{"formula": "Y4LaTe6", "sg": "Cmcm, #63", "xc": "r²SCAN+rVV10", "states at the Fermi level [per eV per atom]": 0.38}